Simulation summary

Formula & Space group & System & Theory & Volume [Å³/atom] \\
\hline
orthorhombic In$_{4}$NAs$_{3}$ & Pmm2, No. 25 & - & HSE06 & 24.6 \\
trigonal Mo$_{3}$S$_{3}$Se$_{2}$Te & P3m1, No. 156 & +1.6% uniaxial strain along [1-100] & PET-OMAD-S+D3(BJ) (machine-learned potential) & 18.1 \\